Q: What does DFT (PBE) give for Pb3ZrSn2O9 (space group P4/mmm) (in the Pb3ZrTi2O9 lattice)?
A: The theoretical band gap is 2.6 eV.

Task: estimate the HSE06@PBE result for CaZrO3 (space group I4/mcm).
Answer: theoretical band gap 5.7 eV

Task: estimate the B3LYP result for ordered Na0.5Li0.5Cl (space group P4/mmm) (under biaxial strain of -1.5% in the (001) plane).
Answer: theoretical band gap 7.3 eV

Task: estimate the DFT (PBE) result for LiAg2SbI6 (space group P4/m).
Answer: theoretical band gap 0.2 eV